DFT results

r²SCAN+rVV10 run on free-standing α-Al2O3(01-12) thin film (corundum, R-3c, 3 cation layers), Miller indices referred to a 4.8 × 4.8 × 13.0 Å cell, clean surface (remark: not checked against measurements) finished: surface stress along the cell's 4.75 Å edge (positive if tensile) = -1.86 N/m, surface stress perpendicular to the cell's 4.75 Å edge (positive if tensile) = 0.55 N/m, magnitude of the shear surface stress along the cell's 4.75 Å edge = 0.61 N/m